| Compound | System | Theory | Remark | Solution energy E_sol (gas-phase reference, negative = bound) [eV] |
|---|---|---|---|---|
| SiO₂ with an amorphous structure | one HF molecule, most stable site in a single supercell, center 2.58 Å from the nearest unperturbed host atom, shortest guest–host distance d(H–O) = 1.67 Å | rev-vdW-DF2 on r²SCAN+rVV10 geometries | not checked against measurements; a learned potential made the glass | -0.41 |